Calculated properties

When neutral O in an interstitial position in tetragonal SnTi2 (I4/mmm, no. 139) (27-atom cell, Sn-rich growth conditions) is calculated with MACE-MPA-0 (machine-learned potential), the formation energy is -4.36 eV.
When a neutral vacancy on the Hf sublattice (site 2 of 2) in monoclinic GeHf3O8 (P2/m, no. 10) (pure-element reservoirs, 24-atom supercell) is calculated with SevenNet-0 (machine-learned potential), the formation energy is 15.48 eV.